First-principles data

| crystal | space group | functional | theoretical band gap [eV] |
|---|---|---|---|
| tetragonal InNi6Ta | P4/mmm, no. 123 | HISS | 0.00 |
| triclinic AgSrBr6 | P-1, no. 2 | SOGGA | 0.00 |